Computed values

[r2SCAN shifted to the HSE06 gap] CsO8S2Tc [P-3]: static refractive index n(0) = 1.70, ε∞ = 2.89, refractive index at 589 nm = 1.74, long-wavelength Δn = 0.035, birefringence at a wavelength of 589 nm = 0.083, direct absorption onset at α = 1 μm⁻¹ = 2.40 eV
[r2SCAN+rVV10 shifted to the HSE06 gap] C10H10N6O [C2/c]: static refractive index n(0) = 1.79, ε∞ = 3.22, refractive index at 589 nm = 1.84, long-wavelength Δn = 0.458, birefringence at a wavelength of 589 nm = 0.520, V-number = 22
[r2SCAN+rVV10 shifted to the HSE06 gap] C13H11N [P21]: static refractive index n(0) = 1.88, ε∞ = 3.54, refractive index at 589 nm = 1.95, long-wavelength Δn = 0.407, birefringence at a wavelength of 589 nm = 0.478, V-number = 17
[r2SCAN+rVV10 shifted to the HSE06 gap] InS [P63/mmc]: static refractive index n(0) = 2.57, ε∞ = 6.63, refractive index at 589 nm = 2.79, long-wavelength Δn = 0.128, birefringence at a wavelength of 589 nm = 0.211, direct absorption onset at α = 1 μm⁻¹ = 1.72 eV
[r2SCAN shifted to the HSE06 gap] F8RbScSn2 [P-1]: static refractive index n(0) = 1.68, ε∞ = 2.81, refractive index at 589 nm = 1.72, long-wavelength Δn = 0.178, birefringence at a wavelength of 589 nm = 0.226, V-number = 21
[r2SCAN shifted to the HSE06 gap] Ce2Hf2O5Se2 [I4/mmm]: static refractive index n(0) = 2.18, ε∞ = 4.77, refractive index at 589 nm = 2.28, long-wavelength Δn = 0.073, birefringence at a wavelength of 589 nm = 0.178, direct absorption onset at α = 1 μm⁻¹ = 2.32 eV
[r2SCAN shifted to the HSE06 gap] K3O6Rb2Ru [C2/m]: static refractive index n(0) = 2.41, ε∞ = 5.81, refractive index at 589 nm = 2.04, long-wavelength Δn = 0.471, birefringence at a wavelength of 589 nm = 0.947, direct absorption onset at α = 1 μm⁻¹ = 1.50 eV
[r2SCAN+U shifted to the HSE06 gap] MgCoGe2O6 [P-1]: static refractive index n(0) = 1.84, ε∞ = 3.40, refractive index at 589 nm = 1.88, long-wavelength Δn = 0.029, birefringence at a wavelength of 589 nm = 0.030, V-number = 36